DFT results

compound	space group	functional	remark	net magnetic moment μ [μB/atom]
GeSeS	I2$_{1}$2$_{1}$2$_{1}$, orthorhombic	DFT-r2SCAN	-	0.00
TmBi$_{2}$O$_{4}$Cl	P4/mmm, tetragonal	r2SCAN+rVV10	4f moments left out	0.00
RuPSe	P21/c	DFT-r2SCAN	-	0.00
Pr$_{2}$PdO$_{4}$	Cmce, orthorhombic	DFT-r2SCAN	4f moments left out	0.00
La$_{2}$CuBi$_{4}$	P-4m2, tetragonal	DFT-r2SCAN	-	0.00
ZrNi$_{3}$Ge$_{2}$	C2/m, monoclinic	r2SCAN+rVV10	the magnetic order is undecided	0.00
MgVO$_{3}$	Cmcm, orthorhombic	r2SCAN+U	the magnetic order is undecided	0.00
Ta$_{2}$Pt$_{3}$Se$_{8}$	Pbam, orthorhombic	DFT-r2SCAN	-	0.00
GaV$_{3}$O$_{9}$	C2/m, monoclinic	r2SCAN+U	-	0.00
Hf$_{4}$GeN$_{3}$	P6$_{3}$/mmc, hexagonal	DFT-r2SCAN	-	0.00
Sr$_{2}$Sn$_{3}$O$_{8}$	P6$_{3}$mc, hexagonal	DFT-r2SCAN	-	0.00
Sr6Sb3O	Cmc21	r2SCAN+rVV10	the magnetic order is undecided	0.07
Zr$_{4}$CuGa	I422, tetragonal	DFT-r2SCAN	-	0.00
Mg$_{2}$SnSiP$_{4}$	I-4, tetragonal	DFT-r2SCAN	-	0.00
Sc$_{3}$AsTe$_{2}$	C2/c, monoclinic	DFT-r2SCAN	-	0.00
Zr3Ag	Pm-3m	DFT-r2SCAN	-	0.00
Zn$_{2}$MoO$_{4}$(SO$_{3}$)	P2$_{1}$, monoclinic	DFT-r2SCAN	-	0.00
SrV$_{4}$O$_{9}$	P4/n, tetragonal	DFT-r2SCAN	-	0.00
ScS	P6$_{3}$/mmc, hexagonal	DFT-r2SCAN	-	0.00
Fe5Ir4	I4/mmm	DFT-r2SCAN	-	0.37
SrAl$_{2}$H$_{2}$	P-3m1, trigonal	DFT-r2SCAN	-	0.00
Bi$_{8}$Te$_{3}$	R-3m, rhombohedral	r2SCAN+D4	-	0.00
ordered Mg$_{0.8}$Cd$_{0.2}$Te	I-4, tetragonal	r2SCAN+rVV10	-	0.00
rhombohedral LaGaO$_{3}$	-	DFT-r2SCAN	-	0.00